Task: estimate the HISS result for a V_Ge center in the near-interface region of SiO$_2$-on-Si$_{0.75}$Ge$_{0.25}$(001) with Si$_{0.75}$Ge$_{0.25}$ strained in plane to Si (Si$_{0.75}$Ge$_{0.25}$ side of interface 1, d = 2.1 Å, NN = 1 Ge + 3 Si) (remark: one site in one model; shallow levels aren't counted; the defect moves or rebonds away from this site; includes a wider rearrangement of the stack; its rebonding leaves an atom further out short of a bond).
Answer: q(E$_F$ = E$_{VBM}$), Si$_{0.75}$Ge$_{0.25}$ 1 e and stable defect charge state at E$_F$ = E$_C$ of Si$_{0.75}$Ge$_{0.25}$ -1 e

Task: estimate the rev-vdW-DF2 result for the Ni(CH$_2$CHCH)* ⟶ Ni* + CH$_2$CHCH* dissociation on the Al-terminated (10$\bar{1}$1) facet of Ni$_2$Al$_3$.
Answer: Ni–C distance in the transition state, breaking bond 2.54 Å, magnitude of the imaginary vibrational wavenumber at the saddle point, slab kept rigid 125 cm⁻¹, total net Bader charge of the adsorbed species in the TS geometry -2.98 e and ΔE$_{ZPE}$‡ for the forward reaction -0.02 eV

Q: What does r2SCAN molecular dynamics give for one impact of a neutral 50 eV Ar atom on Mo(110), with half a layer of O in threefold hollows (2×1) (incident at 75° from the normal, on a line that passes 1.77 Å from O 1.1 Å above the top and 0.94 Å from O 1.1 Å above the top, slab at 0 K, at the moment of the greatest force on the projectile) (remark: one trajectory, not a mean)?
A: The projectile force F$_{proj}$ is 12.6 eV/Å, the distance between the projectile and the nearest O atom is 1.84 Å, the depth of the projectile relative to the highest host atom (positive below, negative above) is -2.49 Å and the projectile's kinetic energy is 42.31 eV.

Q: What does DFT-r2SCAN give for an additional zinc atom in the amorphous MgSiO$_3$ matrix (total charge +2, E$_F$ halfway between the band edges, sample mean over cells with the metal at each cell's lowest-energy site) (remark: not checked against measurements; a learned potential made the glass)?
A: The solution energy with respect to elemental bulk Zn is -0.22 eV and the incorporation energy relative to an isolated Zn atom is -1.70 eV.

Q: What does DFT-r2SCAN give for a Ti–La defect pair (Ti$_{Hf}$–La$_{Hf}$) in ordered Hf$_{0.5}$Zr$_{0.5}$O$_2$ (Pc) (polar orthorhombic phase, alternating Hf/Zr (001) layers, charge state -1) (remark: such values missed their lab check)?
A: The initial-state chemical shift of the O 1s binding energy with respect to the defect-free host, averaged over 2 atoms located 3.1 Å from the center of the defect is -0.33 eV, the initial-state ΔBE(O 1s) vs. defect-free crystal (single atom at r = 3.2 Å from defect center) is -0.07 eV, the initial-state ΔBE(O 1s) vs. defect-free crystal (single atom at r = 3.7 Å from defect center) is -0.02 eV, the initial-state ΔBE(O 1s) vs. defect-free crystal (single atom at r = 3.8 Å from defect center) is 0.01 eV, the initial-state ΔBE(O 1s) vs. defect-free crystal (single atom at r = 3.9 Å from defect center) is -0.12 eV and the initial-state ΔBE(O 1s) vs. defect-free crystal (single atom at r = 4.0 Å from defect center) is -0.33 eV.

Task: estimate the B3LYP-D4/C-PCM result for the first transition state in the aqueous cleavage of the Si-N bond of Si(NH2)2(OH)-NHSiH3 (a cluster model of silicon nitride) by OH⁻ (6 further explicit waters, etchant at 1 mol/L, associative path; at this point: Si-O forms and H transfer).
Answer: Si–N distance to the leaving group 1.724 Å, absolute value of the imaginary frequency 98 cm⁻¹, Si-O distance (forming bond) 2.318 Å and attack angle relative to the bond to the leaving group 84 deg

Q: What does DFT-HSE06 give for the N_O defect in a-Ga-Zn-O (Ga/Zn = 2/1) (mean of 6 sites, 3 Ga neighbours of the replaced O) (remark: a learned potential made the glass; not checked against measurements, and a related check on crystals missed; the RPA puts such levels lower in energy)?
A: The E$_c$ − ε(-/+) is 1.53 eV.

Task: estimate the DFT-HSE06 result for a Zr–C defect pair (Zr$_{Hf}$–C$_{O}$) in monoclinic HfO$_2$ (P2$_1$/c) (charge +1, spin 1/2, on the O site with 3 Hf at a mean 2.08 Å, about C1 symmetry, nucleus: O with 3 Hf at 2.04 to 2.10 Å, 2.75 Å from the atom with the most spin).
Answer: PAW-sphere p spin population of the atom 0.021 electrons

Task: estimate the r2SCAN+rVV10 result for the reaction Zr-O + CH3OH → Zr-OCH3 + H-O of one molecule with one Zr-O bond in amorphous phase of ZrO$_2$ (local geometry of one bond selected for a low transition state: length 2.02 Å, Zr–O–Zr angles involving it 130° and 132°, 6 O nearest neighbours at the attacked Zr, 3 Zr at the leaving O) (remark: a learned potential made the glass; other bonds change too).
Answer: change in zero-point energy on forming the prereaction complex from the gas-phase molecule and the empty glass 0.11 eV

Q: What does PBEsol (partly with r2SCAN force constants) + T-matrix and Boltzmann transport give for a W-for-C substitution (W$_{C}$) in 4H-SiC (4H, h-site C, charge +3, 1 unpaired electron, W relaxed away from the site like an interstitial beside a vacancy, defect density 1e20 cm⁻³, without free-carrier scattering, averaged over crystal directions) (remark: the same calculation in r2SCAN missed its lab check on dopants that give free carriers; the defect's scattering is probably a little low; leaves out scattering by the defect's spin or reorientation; from a small supercell, whose images affect the defect strongly)?
A: The lattice thermal conductivity at 300 K with defect scattering from force-constant changes only is 137 W m⁻¹ K⁻¹.

Task: estimate the rev-vdW-DF2//r2SCAN+rVV10 result for diamond(100)-(2×1), with one H on each dimer atom, after replacing 7.9 H per nm² by Cl (1.01 nm^2 surface supercell) (remark: r2SCAN+rVV10 missed its lab check on level shifts).
Answer: vacuum level offset between the modified and unmodified surfaces (modified minus unmodified), referenced to the bulk-like region of the slab 2.08 eV

Q: What does RPBE on rescaled r2SCAN geometries give for a freestanding 0.46-nm-thick (100)-oriented thin film of cubic Nb$_3$Al (Pm$\bar{3}$n) (3-layer slab, Al/Nb-terminated on both sides) (remark: functionals differ widely on its moments)?
A: The g(E$_F$), electronic density of states per atom at the Fermi level is 1.35 states/(eV atom).

Q: What does transition-state theory on HSE06-D3(BJ)//r2SCAN+rVV10 give for the reaction O-H* + O-Sn(OH)3* → (O)2Sn(OH)2* + H2O (condensation; following O-H* + SnCl4 → O-SnCl3* + HCl and then O-SnCl3* + H2O → O-SnCl2(OH)* + HCl and then O-SnCl2(OH)* + H2O → O-SnCl(OH)2* + HCl and then O-SnCl(OH)2* + H2O → O-Sn(OH)3* + HCl; the grafted Sn is bonded to one O and one OH of the surface) on amorphous SiO2 with 4.1 OH per nm² (1.45 nm² cell) (remark: not checked against measurements; one patch of a glass that a learned potential made; the products lie above the transition state)?
A: The log₁₀(k/s⁻¹) for barrier crossing at 100 °C is 8.6, the log₁₀(k/s⁻¹) for barrier crossing at 200 °C is 9.4, the log₁₀(k/s⁻¹) for barrier crossing at 300 °C is 9.9 and the log₁₀(k/s⁻¹) for barrier crossing at 400 °C is 10.2.

Q: What does harmonic transition-state theory on rev-vdW-DF2 give for RuCl2(CO)3(ads) → RuCl(CO)3(ads) + Cl(ads) over Si-precovered (14.4 per nm²) Ru/Si-terminated RuSi(110) of the CsCl type (lateral cell area: 0.97 nm²) (remark: this method missed its lab check on clean surfaces' barriers; the surface itself rearranges; may be too fast, as any rise to the separated fragments isn't counted)?
A: The lg(k$_{fwd}$/s⁻¹) at 200 °C is 6.7, the lg(k$_{fwd}$/s⁻¹) at 300 °C is 7.8, the lg(k$_{fwd}$/s⁻¹) at 400 °C is 8.5 and the log10 of the probability of reaction per surface impingement from the gas at 300 °C is 0.0.

Q: What does HSE06 on r2SCAN geometries give for a Ga atom (bonded to 4 O; 2.56 Å from the defect) at interstitial H (charge +1; as a hydroxyl; nearest metals Zn at 2.5 Å, Ga at 2.6 Å, In at 2.6 Å, In at 2.7 Å and In at 2.7 Å) in non-crystalline In–Ga–Zn oxide with [In]:[Ga]:[Zn] = 2:3:1 (remark: such values missed their lab check; a learned potential made the glass)?
A: The quadrupole interaction constant C_Q of the ⁷¹Ga nucleus is -17.9 MHz.

Q: What does LAK on r2SCAN geometries give for an O atom (bonded to 2 In and 1 Ga; to 1 In and 2 Ga without the defect; 2.71 Å from the defect) at interstitial H (charge -1; as a hydroxyl; nearest metals Ga at 2.3 Å, Ga at 2.5 Å, Ga at 2.5 Å, Ga at 2.6 Å and In at 3.0 Å) in a-InGaO (In:Ga = 1:2) (remark: such values missed their lab check; a learned potential made the glass; metals trap two of the electrons, and in HSE06 such forms are almost never as stable as charge +1; includes a lasting rearrangement of the glass)?
A: The C_Q(¹⁷O) is 4.73 MHz.